Calculated properties

| Formula | System | Theory | Remark | E(0/-1) − EV, with EV of amorphous Hf0.5Zr0.5O2 [eV] |
|---|---|---|---|---|
| O vacancy with added F near the amorphous Hf0.5Zr0.5O2/amorphous SiO2 interface | 0.3 Å into the amorphous Hf0.5Zr0.5O2 from interface 1 | DFT-HSE06 | one site in one model; a metastable level; includes a wider rearrangement of the stack; its depth differs with its charge; this method missed its lab check | 3.31 |